[SG4] SrLi2Se2(11-20) slab in P-3m1, 10.7 Å thick film: surface energy σ = 0.58 J m-2